First-principles data

With LAK, we obtain for HfTi3N4 (C2/m) a density of electronic states g(E) within roughly 0.4 eV on either side of the Fermi level of 0.383 states/eV per atom.
With PBE, we obtain for ZrCo6Ge6 (P6/mmm) (+6.75% shear strain between [0001] and [1-100]) a density of electronic states g(E) within roughly 0.4 eV on either side of the Fermi level of 0.775 states/eV per atom, a ΔE vs. the undeformed cell of 16.61 meV per atom and a shear stress σs of 5.859 GPa.
Calculations on ReMoO6 (Imma) (at 4.5 GPa) with r2SCAN yield a density of electronic states g(E) within roughly 0.4 eV on either side of the Fermi level of 0.179 states/eV per atom.
Calculations on VNbO4 (Pc) with r2SCAN yield a density of electronic states g(E) within roughly 0.4 eV on either side of the Fermi level of 0.245 states/eV per atom, a spin polarization P close to the Fermi level of 89.98 % and a maximum local spin moment of 1.727 Bohr magnetons.
With LDA, we obtain for NiAuAg6In4 (Cm) (+2% biaxial strain in the (010) plane) a density of electronic states g(E) within roughly 0.4 eV on either side of the Fermi level of 0.368 states/eV per atom.
With SCAN, we obtain for Na5LiSe6 (P-62m) (at 3 GPa) (remark: doubtful: the k-mesh, or the interpolation on it, may be too coarse) a density of electronic states g(E) within roughly 0.4 eV on either side of the Fermi level of 0.220 states/eV per atom.
With PBEsol, we obtain for Sc2Pt8GaSb (R3m) (at 6 GPa) a density of electronic states g(E) within roughly 0.4 eV on either side of the Fermi level of 0.456 states/eV per atom.
With PBE, we obtain for Cu2ZnSnSe4 (Amm2) a density of electronic states g(E) within roughly 0.4 eV on either side of the Fermi level of 0.275 states/eV per atom and an E − E(I-42m ordering) of 27.52 meV per atom.